Simulation summary

| compound | system | method | remark | activation energy from the adsorbed state [eV] | transition state energy with respect to the separated reactants [eV] | activation energy of the reverse reaction [eV] |
|---|---|---|---|---|---|---|
| α-cristobalite SiO2(101) with 4.9 single silanols per nm² | etch step (*CH2)2(*O)SiF + H2O(g) → (*CH2)(*O)SiF(OH) + *CH3 (H2O breaking the Si-C back bond; CH2 in place of two of the site's O neighbours), 1.63 nm² cell | ωB97M-V//r2SCAN+rVV10 with a CCSD(T) cluster correction | r2SCAN+rVV10 missed its lab check on barriers | 2.37 | 1.83 | 2.41 |